- Ag2CaF6 in P-1, No. 2: r²SCAN+rVV10 F a-axis RMS displacement at 298 K 0.112 angstrom, √⟨u_b²⟩ of F at 298 K 0.115 angstrom, rms vibrational amplitude of fluorine in the c direction at 298 K 0.107 angstrom
- Na3Ca2TaO6 in Fddd: r2SCAN Na a-axis RMS displacement at 298 K 0.097 angstrom, √⟨u_b²⟩ of Na at 298 K 0.122 angstrom, rms vibrational amplitude of sodium in the c direction at 298 K 0.100 angstrom, Ca a-axis RMS displacement at 298 K 0.077 angstrom, √⟨u_b²⟩ of Ca at 298 K 0.073 angstrom, rms vibrational amplitude of calcium in the c direction at 298 K 0.069 angstrom